We ran r2SCAN on Ir5MnRh2 (I4/mmm) and found that its average Bader volume of Mn is 8.9 Å^3, its average Bader volume of Rh is 13.1 Å^3 and its average Bader volume of Ir is 15.3 Å^3.
We ran r2SCAN on Ba3NiSr (Pm-3m) and found that its wavelength at the reflectance minimum is 480 nm and its dip reflectance is 51 %.
When In2MgSr (Cmcm) is calculated with r2SCAN, the (ρλ)_max (worst transport axis) is 25.6 ×10⁻¹⁶ Ω m².
When Ba3Ce2P6U (C2/m) is calculated with r2SCAN+rVV10, the electronic DOS at the Fermi energy is 0.90 per eV per atom.